Simulation summary

[HSE06] hafnium oxide (HfO2) (No. 29), nitrogen incorporated on the oxygen sublattice complexed with hydrogen at an interstitial site (N_{O}–H_{i}), charge +1, spin 1/2, on the O site with 3 Hf at a mean 2.10 Å, about C1 symmetry, nucleus: O with 4 Hf at 2.12 to 2.31 Å, 2.56 Å from the atom with the most spin (remark: this charge is never the stable one; the electron may be partly the host's own): ¹⁷O principal hyperfine coupling constant (smallest in magnitude) = -2.84 MHz, ¹⁷O principal hyperfine coupling constant (middle by magnitude) = -2.98 MHz, ¹⁷O HFC principal value Aii (greatest in magnitude) = -18.7 MHz, core spin-polarisation contribution to A_iso(¹⁷O) = 4.16 MHz
[HSE06] corundum (alumina), calcium incorporated on the aluminum sublattice complexed with the aluminum vacancy (CaAl–VAl), charge -3, spin 1/2, about C1 symmetry, nucleus: O with 3 Al at 1.79 to 1.91 Å, 2.2 Å from the atom with the most spin: ¹⁷O principal hyperfine coupling constant (smallest in magnitude) = -22.7 MHz, ¹⁷O principal hyperfine coupling constant (middle by magnitude) = -22.8 MHz, ¹⁷O HFC principal value Aii (greatest in magnitude) = -142 MHz, core spin-polarisation contribution to A_iso(¹⁷O) = 32.5 MHz